Calculated properties

## short-circuited W(110)/Hf0.5Zr0.5O2(001)/W(110) capacitor with a polar Pca2_1 film, 8 cation planes thick, ordered alloy, bcc W strained to fit the film, abrupt single-domain model, polarization counted from cubic fluorite, with Mo in place of the metal of the electrode's first plane at its top interface, polarized away from the top interface, at the interface that the polarization points away from
r2SCAN+rVV10 results
remark: not checked against measurements
interplanar distance from the film's interfacial cation layer to the nearest electrode plane: 2.80 Å
Δz_buckling (first electrode layer): 0.24 Å
Q_Bader/A of the electrode's nearer half: 3.11 e/nm²
mean QTAIM charge of the outermost O atoms in the film: -1.24 e
maximum O–cation rumpling at the film's termination (positive for O outward): 1.49 Å

## shorted FeCAP made of (001)-oriented Pca21 Hf0.5Zr0.5O2 and (111)-oriented, titanium-terminated TiN electrodes, 8 cation planes thick, ordered alloy, rock-salt TiN strained to fit the film, abrupt single-domain model, polarization counted from cubic fluorite, with 1/2 O removed and 1/2 F added for each outermost cation at its top interface, polarized away from the top interface, at the interface that the polarization points toward
r2SCAN+rVV10 results
remark: not checked against measurements; the film became distorted at an interface; the film reconstructed here
interplanar distance from the film's interfacial cation layer to the nearest electrode plane: 2.63 Å
Δz_buckling (first electrode layer): 0.22 Å
Q_Bader/A of the electrode's nearer half: 5.83 e/nm²
mean QTAIM charge of the outermost O atoms in the film: -1.41 e
maximum O–cation rumpling at the film's termination (positive for O outward): 1.54 Å

## tetragonal (P4mm) PbZr0.5Ti0.5O3(001) sandwiched between short-circuited Rh(001) electrodes, 16 cation planes thick, ending in (Zr,Ti)O2 below and PbO above, ordered alloy, fcc Rh strained to fit the film, single domain, polarized toward the top interface, at the interface that the polarization points toward
r2SCAN+rVV10 results
remark: not checked against measurements; the electrode is strained by up to 6.0%
interplanar distance from the film's interfacial cation layer to the nearest electrode plane: 2.33 Å
Δz_buckling (first electrode layer): 0.89 Å
Q_Bader/A of the electrode's nearer half: -1.18 e/nm²
mean QTAIM charge of the outermost O atoms in the film: -1.16 e
maximum O–cation rumpling at the film's termination (positive for O outward): -0.37 Å

## a shorted capacitor of wurtzite Ga0.67Sc0.33N (0001) between N-ended ZrN(111) electrodes, 8 cation planes thick, ordered alloy with zigzag chains of the rarer cation, rock-salt ZrN strained to fit the film, abrupt single-domain model, at the interface that the polarization points away from
r2SCAN+rVV10 results
remark: not checked against measurements; an electrode reconstructed
interplanar distance from the film's interfacial cation layer to the nearest electrode plane: 3.39 Å
Δz_buckling (first electrode layer): 0.22 Å
Q_Bader/A of the electrode's nearer half: 3.56 e/nm²
mean QTAIM charge of the outermost N atoms in the film: -1.71 e
maximum N–cation rumpling at the film's termination (positive for N outward): 0.73 Å

## a shorted capacitor of wurtzite AlN (0001) between Ti-ended TiN(111) electrodes, 8 cation planes thick, rock-salt TiN strained to fit the film, abrupt single-domain model, with 1/3 N removed for each outermost cation at its top interface, polarized toward the top interface, at the interface that the polarization points away from
r2SCAN+rVV10 results
remark: not checked against measurements
interplanar distance from the film's interfacial cation layer to the nearest electrode plane: 2.62 Å
Δz_buckling (first electrode layer): 0.00 Å
Q_Bader/A of the electrode's nearer half: 5.23 e/nm²
mean QTAIM charge of the outermost N atoms in the film: -2.28 e
maximum N–cation rumpling at the film's termination (positive for N outward): 0.58 Å

## a shorted capacitor of wurtzite Zn0.67Mg0.33O (0001) between W(110) electrodes, 8 cation planes thick, ordered alloy with zigzag chains of the rarer cation, bcc W strained to fit the film, single domain, at the interface that the polarization points away from
r2SCAN+rVV10 results
remark: not checked against measurements; the electrode is strained by up to 5.7%; an interface reacted
interplanar distance from the film's interfacial cation layer to the nearest electrode plane: 2.61 Å
Δz_buckling (first electrode layer): 0.25 Å
Q_Bader/A of the electrode's nearer half: 5.73 e/nm²
mean QTAIM charge of the outermost O atoms in the film: -1.31 e
maximum O–cation rumpling at the film's termination (positive for O outward): 1.38 Å

## polar orthorhombic Hf0.5Zr0.5O2(111) thin film (space group Pca2_1) with iridium (111) top and bottom electrodes shorted together, 6 cation planes thick, ordered alloy, fcc Ir strained to fit the film, abrupt single-domain model, polarization counted from cubic fluorite, with 1 O removed for each outermost cation at its top interface, polarized toward the top interface, at the interface that the polarization points toward
r2SCAN+rVV10 results
remark: not checked against measurements
interplanar distance from the film's interfacial cation layer to the nearest electrode plane: 2.24 Å
Δz_buckling (first electrode layer): 0.47 Å
Q_Bader/A of the electrode's nearer half: -7.85 e/nm²

## (0001)-oriented wurtzite Al0.67Sc0.33N between shorted (110)-oriented molybdenum electrodes, 8 cation planes thick, ordered alloy with zigzag chains of the rarer cation, bcc Mo strained to fit the film, abrupt single-domain model, with 1/3 H added for each outermost cation at its top interface, polarized toward the top interface, at the interface that the polarization points away from
r2SCAN+rVV10 results
remark: not checked against measurements
interplanar distance from the film's interfacial cation layer to the nearest electrode plane: 2.55 Å
Δz_buckling (first electrode layer): 0.28 Å
Q_Bader/A of the electrode's nearer half: 3.34 e/nm²
mean QTAIM charge of the outermost N atoms in the film: -2.01 e
maximum N–cation rumpling at the film's termination (positive for N outward): 0.87 Å